DFT results

1. SrLa3FeN4 (P4/nmm): r2SCAN (remark: the magnetic order is undecided) magnetic moment 0.00 μB per atom